| compound | space group | case | theory | average O 1s core-electron binding energy (CEBE) in the core-hole approach [eV] | site-to-site spread in O 1s binding energy (max − min) [eV] |
|---|---|---|---|---|---|
| yttrium borate | Pnma, No. 62 | element: O | r²SCAN, with a core hole | 528.95 | 0.11 |